DFT results

* HfO2(-111) (monoclinic, hydroxylated, 2.3 terminal OH nm⁻² + 2.3 bridging OH nm⁻²), surface Hf atom (bonded to 6 O and H, and to C of the adsorbate; 1.6 Å below the adsorbate-free surface's top heavy atom) beside intact adsorbed HfCp2Me2, coverage 0.76 × 10¹⁴ cm⁻²: HSE06 ΔSCF on r²SCAN+rVV10 geometries (remark: its lab check passed, but had no case like this; less sure for a transition metal in a compound) ΔE_B(Hf 4f7/2) relative to the substrate line 0.20 eV